Simulation summary

Formula	Space group	System	Method	avg. NN distance rNN [Å]	Film thickness (nucleus to nucleus) [Å]	Separation of the closest pair of atoms [Å]
TiMo₂Al	#216	(110) slab, film 8.8 angstroms in thickness	r2SCAN meta-GGA	2.628	6.819	2.528
Mg3Ga	Pm-3m	(111) surface, 10.0 Å film	r2SCAN meta-GGA	2.997	7.679	2.966